Simulation summary

ZrCl4 on 4H-SiC(0001) terminated by one OH group per surface Si atom (coverage 1.02 × 10¹⁴ cm⁻², molecular state) was studied in r2SCAN+rVV10 (remark: an idealized termination), where its shortest nonbonded distance from Zr of the adsorbed species to O of the substrate surface equals 3.62 Å and its maximum adsorption-induced Zr–Cl bond length change equals 0.007 Å.